Computed values

## ZrRuPdGa (F-43m)
PBEsol results
lowest zone-center optical phonon frequency (negative if imaginary): 141.8 cm⁻¹